Calculated properties

crystal  symmetry  theory  volume dependence of the magnetic moment, ∂ln m/∂ln V  bulk modulus (K) [GPa]
hexagonal Nb2Co4P3  P-62m, hexagonal  DFT-r2SCAN  0.91  244
tetragonal Ni2Pt3Ag  P4/mmm, tetragonal  DFT-r2SCAN  0.85  202
trigonal Sc4Hf3Zr2  P3m1, trigonal  DFT-r2SCAN  -0.25  77.1
hexagonal La6In2Al  P-62m, hexagonal  DFT-r2SCAN  0.76  39.6
Mg5NiPt6  Immm  DFT-r2SCAN  1.42  148
orthorhombic Zr2NiSi  Amm2, orthorhombic  DFT-r2SCAN  2.99  142
SrMnGe2  P21/m  DFT-r2SCAN  0.52  54.4
cubic Co7Ir  Fm-3m, cubic  DFT-r2SCAN  0.57  209